Computed values

Crystal	Space group	System	Functional	Remark	¹¹⁵In isotropic hyperfine constant [MHz]	Axial component of the ¹¹⁵In hyperfine tensor, (A∥ − a_iso)/2 [MHz]
bixbyite indium oxide	-	(Sn_In + Mg_In) complex, charge +1, spin 1/2, on the In site with 6 O at a mean 2.18 Å and the In site with 6 O at a mean 2.19 Å, about C1 symmetry, nucleus: In with 6 O at 2.13 to 2.27 Å, 4.64 Å from the atom with the most spin	HSE06	the isotropic part lacks core polarization	-69.7	3.38
zinc-blende indium phosphide	No. 216	Pt_In center, charge +1, spin 1, about Cs symmetry, nucleus: In with 4 P at 2.55 to 2.60 Å, 4.13 Å from the atom with the most spin, mean of 2 alike	HSE06	the ground state is unsure; rough, as it's sensitive to the k-mesh; the isotropic part lacks core polarization	44.5	6.02